First-principles data

Compound	Symmetry	Functional	Formation energy from the elements [eV atom⁻¹]
triclinic Mo3S7	P1, triclinic	r2SCAN+rVV10	-0.88
orthorhombic RaTe (radium telluride)	Cmcm, orthorhombic	DFT (r2SCAN)	-1.90
alpha-Ti	P63/mmc	DFT (r2SCAN)	0.02
monoclinic LaYHfSe5	P2_1/m, monoclinic	r2SCAN+rVV10	-1.92
monoclinic GeSbSe4	C2/m, monoclinic	r2SCAN+rVV10	-0.14
monoclinic Fe3TaSe5	P2_1, monoclinic	r2SCAN+rVV10	-0.52
Cs2RbK6P3	Pmmn	LAK	-0.32
monoclinic CrNbS2	Pc, monoclinic	r2SCAN+rVV10	-0.97
cubic AcPtBi	F-43m, cubic	DFT (r2SCAN)	-1.08
Sn2RuSe6	P3m1	r2SCAN+rVV10	-0.39
orthorhombic Zr5TiN2	Pmn2_1, orthorhombic	DFT (r2SCAN)	-1.03
tetragonal CrMn2Pd	I4/mmm, tetragonal	DFT (r2SCAN)	-0.26